Calculated properties

Within r2SCAN on HSE06 geometries, scandium at an interstitial site (Sc(i)) in Si (charge +1, spin 1, about C3v symmetry, nucleus: Si with 4 Si at 2.35 to 2.36 Å, 5.97 Å from the atom with the most spin, mean of 3 alike) (remark: the ground state is unsure; the isotropic part lacks core polarization) is found to have a ²⁹Si isotropic hyperfine coupling constant of -9.50 MHz and a ²⁹Si dipolar hyperfine coupling T (A∥ = a_iso + 2T) of -0.19 MHz.